Simulation summary

1. cubic HfFeRhAl (space group F-43m), (110)-oriented surface, 6.5 Å slab: PBEsol net spin moment 0.2 μB/atom
2. cubic MnRhCoGa (space group F-43m), (110)-oriented surface, 6.2 Å slab: HSE06 net spin moment 1.5 μB/atom
3. Mn2HfWO8 (space group Cmmm), (010) surface, 3.5 Å film: HSEsol (remark: not the ground state) net spin moment 0.7 μB/atom
4. VPd5 (space group Cmmm), (010) surface, 17.1 Å film: HISS net spin moment 0.3 μB/atom
5. tetragonal FePtNi2 (space group I-4m2), (100)-oriented surface, 3.6 Å slab: HSE06 net spin moment 1.5 μB/atom
6. rhombohedral Zr3VTe8 (space group R-3m), 2D sheet, 2-layer slab: r2SCAN (remark: doubtful: the cells may be in different spin or electronic states, so their differences needn't come from the stated change) net spin moment 0.1 μB/atom
7. monoclinic VSiO3 (space group C2/c): PBEsol (remark: not the ground state) net spin moment 0.6 μB/atom
8. tetragonal NpFe2Si2 (space group I4/mmm), (100)-oriented surface, 7.8 Å slab: r2SCAN (remark: doubtful: the cell isn't fully relaxed) net spin moment 1.5 μB/atom
9. rhombohedral MnPt3O8 (space group R-3m), 2D sheet, 2-layer slab: HSEsol (remark: not the ground state) net spin moment 0.2 μB/atom
10. CaNiAl, (010)-cut slab, ≈8-Å-thick layer with the outermost Ni substituted by Co, indices in the ordered crystal's lattice basis: HSE06 net spin moment 0.3 μB/atom
11. monoclinic FeCo2 (space group C2/m): HSEsol net spin moment 2.3 μB/atom
12. tetragonal uranium oxysulfide (space group P4/nmm), (100)-oriented surface, 7.5 Å slab: r2SCAN net spin moment 0.7 μB/atom
13. Co2Pt (space group I41/amd), (001) surface, 21.9 Å film: PBEsol net spin moment 1.3 μB/atom
14. trigonal CsCrVCl6 (space group P312), (11-20)-oriented surface, 9.3 Å slab: r2SCAN net spin moment 0.7 μB/atom
15. tetragonal CaMn4Ge6 (space group I-42m): HSE06 net spin moment 0.9 μB/atom
16. monoclinic Co2Ag3Al3 (space group Cm), (010)-oriented surface, 5.7 Å slab: HSE06 net spin moment 0.4 μB/atom
17. monoclinic MnCo3Ni6 (space group P21/m): r2SCAN net spin moment 1.4 μB/atom
18. rhombohedral MgLa2MnO6 (space group R-3), (11-20)-oriented surface, 8.2 Å slab: r2SCAN+rVV10 net spin moment 0.3 μB/atom
19. Fe2CoB2 (space group P4/mbm): PBEsol+SOC net spin moment 0.8 μB/atom
20. Ti6Al2C (space group Fm-3m), (111) surface, 9.4 Å film: BEEF-vdW net spin moment 0.2 μB/atom
21. orthorhombic Ni5Si (space group Cmmm), (010)-oriented surface, 5.1 Å slab: LDA+SOC net spin moment 0.2 μB/atom
22. orthorhombic CaMn2NP (space group Cmcm): PBEsol net spin moment 0.4 μB/atom
23. double perovskite Sr2CeIrO6, (010)-oriented surface, 5.8 Å slab: HSE06 net spin moment 0.1 μB/atom
24. TbNiAl2 (space group Cmcm): r2SCAN net spin moment 1.6 μB/atom; vs experiment: saturation moment per atom = 1.75 μB (MgCuAl2 type, polycrystal, 2 K, in 90 kOe field, magnetization)
25. hexagonal UHg2 (space group P6/mmm), (10-10)-oriented surface, 13.2 Å slab: LDA net spin moment 1.1 μB/atom
26. monoclinic CeY3S6 (space group P21/m): r2SCAN net spin moment 0.1 μB/atom
27. rhombohedral RbGdO2 (space group R-3m): PBEsol net spin moment 1.8 μB/atom
28. tetragonal GdScSi (space group I4/mmm), (100)-oriented surface, 4.2 Å slab: PBEsol net spin moment 2.7 μB/atom
29. monoclinic Y2V2O7 (space group C2/m), (110)-oriented surface, 10.7 Å slab: r2SCAN net spin moment 0.2 μB/atom
30. monoclinic LiCrGe2O6 (space group C2/c): r2SCAN+rVV10 net spin moment 0.3 μB/atom
31. rhombohedral Fe6Ga (space group R-3m): PBEsol net spin moment 1.8 μB/atom
32. rock-salt uranium arsenide: HSE06 net spin moment 1.3 μB/atom